Calculated properties

compound & symmetry & system & method & remark & substitutional energy [eV] \\
\hline
tetragonal zirconium rhodium germanide Zr$_4$RhGe & I422 & Nb$_{Zr}$ center, 1 in every 16 substituted & GGA-PBEsol & - & 0.56 \\
tetragonal barium bismuth oxide Ba$_5$Bi$_2$O$_2$ & P4/mmm & As$_{Bi}$ center (12-fold site), 1 in every 8 substituted & rev-vdW-DF2 & doubtful: it includes the strain energy of another functional's geometry & 0.19 \\
hexagonal ZrNiCuAl intermetallic & P-6m2 & Ti$_{Zr}$ center (8-fold site), 1 in every 8 substituted & r2SCAN+SOC & - & 0.44 \\
tetragonal SrY$_3$Zn$_4$ intermetallic & P4/mmm & La$_{Sr}$ center, 1 in every 4 substituted & WC & doubtful: it includes the strain energy of another functional's geometry & -0.29 \\